DFT results

[DFT (r2SCAN)] Ce-substituted α-Ga2O3 (R-3c, 1.56% Ce on the Ga site, 6.5×10²⁰ cm⁻³), periodic charge-neutral doping, pristine r2SCAN lattice constants, SOC not included (remark: not checked against measurements; dopant states pin the Fermi level, so the carrier count is an estimate): proportion of the CBM wavefunction residing on Ce = 0.5 %, energy of the minority-spin conduction band edge relative to the majority-spin edge = 0.003 eV
[LAK on r²SCAN geometries] MgZnO2 (Pmc21) with Ce on 12.5% of the Zn sites (2.6×10²¹ cm⁻³), ordered alloy, periodic array of neutral dopants, at the undoped r2SCAN lattice, no spin-orbit coupling (remark: not checked against measurements): proportion of the CBM wavefunction residing on Ce = 5.9 %, energy of the minority-spin conduction band edge relative to the majority-spin edge = 0.051 eV
[DFT (r2SCAN)] In2O3 (Ia-3) with Ce on 6.25% of the In sites (1.9×10²¹ cm⁻³), periodic array of neutral dopants, site beside 6 O, at the undoped r2SCAN lattice, site symmetry 2, no spin-orbit coupling (remark: not checked against measurements; another form is close in energy, and other methods may prefer it; dopant states pin the Fermi level, so the carrier count is an estimate): proportion of the CBM wavefunction residing on Ce = 0.8 %, energy of the minority-spin conduction band edge relative to the majority-spin edge = 0.004 eV